DFT results

## Cr5Co (Cmmm, No. 65)
DFT-PBEsol results
remark: doubtful
mean density of states in a window of roughly ±0.2 eV centred on E_F: 0.768 states/eV per atom
DOS spin polarization near E_F: 41.64 %
highest spin magnetic moment among all atomic sites: 1.132 μ_B

## TaTcIrIn (P42/mmc, No. 131)
DFT-PBEsol results
mean density of states in a window of roughly ±0.2 eV centred on E_F: 0.156 states/eV per atom

## Ti5Se4 (I4/m, No. 87), at 7.5 GPa
SOGGA results
mean density of states in a window of roughly ±0.2 eV centred on E_F: 0.636 states/eV per atom

## SrCo2SiGe (I4mm, No. 107), on the lattice of SrRh2SiGe
DFT-PBEsol results
mean density of states in a window of roughly ±0.2 eV centred on E_F: 0.665 states/eV per atom
DOS spin polarization near E_F: 29.82 %
highest spin magnetic moment among all atomic sites: 0.320 μ_B

## Sr4GaSi3 (Pmm2, No. 25), +1% uniaxial strain along [001]
MS2 results
mean density of states in a window of roughly ±0.2 eV centred on E_F: 0.300 states/eV per atom

## MgNi5Sn (P4/mmm, No. 123)
HSEsol results
mean density of states in a window of roughly ±0.2 eV centred on E_F: 0.533 states/eV per atom

## Ru3Pt2Ag (Cm)
DFT-PBEsol results
mean density of states in a window of roughly ±0.2 eV centred on E_F: 1.133 states/eV per atom

## CaNi3Si2 (P6/mmm, No. 191), -1% biaxial strain in the (10-10) plane
DFT-PBEsol results
mean density of states in a window of roughly ±0.2 eV centred on E_F: 0.617 states/eV per atom
strain energy E_s: 2.681 meV atom⁻¹
mean in-plane normal stress in the tension-positive convention: -3.068 GPa

## GeC (germanium carbide) (P-4m2, No. 115), on the lattice of SiC
HSEsol results
mean density of states in a window of roughly ±0.2 eV centred on E_F: 0.209 states/eV per atom

## W3Co4Ag (P3m1, No. 156)
DFT (r2SCAN) results
mean density of states in a window of roughly ±0.2 eV centred on E_F: 0.885 states/eV per atom
DOS spin polarization near E_F: -43.32 %
highest spin magnetic moment among all atomic sites: 1.955 μ_B

## NbAu (P4/mmm, No. 123)
DFT (r2SCAN) results
mean density of states in a window of roughly ±0.2 eV centred on E_F: 0.751 states/eV per atom
average band velocity magnitude at E_F: 5.703 10⁵ m/s

## V2NiRh (Cmcm, No. 63), +3% uniaxial strain along [100]
vdW-DF-cx results
mean density of states in a window of roughly ±0.2 eV centred on E_F: 1.110 states/eV per atom

## NiCu6 (R-3, No. 148)
optB88-vdW results
mean density of states in a window of roughly ±0.2 eV centred on E_F: 0.367 states/eV per atom

## CoPtNi2Si4 (I4mm, No. 107), on the lattice of CoPtNi2Al4
MS-B86bl results
mean density of states in a window of roughly ±0.2 eV centred on E_F: 0.390 states/eV per atom

## NiAgAl2 (Imm2, No. 44)
DFT (r2SCAN) results
mean density of states in a window of roughly ±0.2 eV centred on E_F: 0.384 states/eV per atom
average band velocity magnitude at E_F: 6.965 10⁵ m/s

## NiAl3 (nickel trialuminide) (Pmmm, No. 47), +1.6% biaxial strain in the (001) plane, other dimensions held
SCAN results
mean density of states in a window of roughly ±0.2 eV centred on E_F: 0.369 states/eV per atom
average band velocity magnitude at E_F: 8.148 10⁵ m/s
strain energy E_s: 6.069 meV atom⁻¹
mean in-plane normal stress in the tension-positive convention: 4.271 GPa

## La2Cu3ZnSn4 (P-4m2, No. 115), +0.75% biaxial strain in the (001) plane
DFT-PBEsol results
mean density of states in a window of roughly ±0.2 eV centred on E_F: 0.276 states/eV per atom
strain energy E_s: 0.813 meV atom⁻¹
mean in-plane normal stress in the tension-positive convention: 0.859 GPa

## Ga3AlPSb3 (R3m), +1% biaxial strain in the (0001) plane
DFT (LDA) results
mean density of states in a window of roughly ±0.2 eV centred on E_F: 0.048 states/eV per atom

## TaRh5 (Cmmm)
DFT (r2SCAN) results
mean density of states in a window of roughly ±0.2 eV centred on E_F: 0.746 states/eV per atom
shear modulus (VRH average): 150.9 GPa
Young's modulus E in the Hill approximation: 382.9 GPa
isotropic Poisson ratio (VRH): 0.269
polycrystalline P-wave velocity: 5.946 km s⁻¹
v_t (polycrystal): 3.342 km s⁻¹

## SnIn2Se2Te2 (I-4m2, No. 119)
OFR2 results
mean density of states in a window of roughly ±0.2 eV centred on E_F: 0.305 states/eV per atom

## Fe2S3 (ferric sulfide) (R-3c, No. 167)
PBEsol+SOC results
mean density of states in a window of roughly ±0.2 eV centred on E_F: 0.648 states/eV per atom

## MgTiCdGa (Pmmm, No. 47)
vdW-DF2 results
mean density of states in a window of roughly ±0.2 eV centred on E_F: 0.578 states/eV per atom
average band velocity magnitude at E_F: 3.734 10⁵ m/s

## Ti2Co (I4/mmm)
DFT-PBEsol results
mean density of states in a window of roughly ±0.2 eV centred on E_F: 0.884 states/eV per atom
average band velocity magnitude at E_F: 2.743 10⁵ m/s
DOS spin polarization near E_F: 5.40 %
highest spin magnetic moment among all atomic sites: 0.289 μ_B

## CdGa3 (Cmmm, No. 65)
AM05 results
mean density of states in a window of roughly ±0.2 eV centred on E_F: 0.340 states/eV per atom
average band velocity magnitude at E_F: 12.16 10⁵ m/s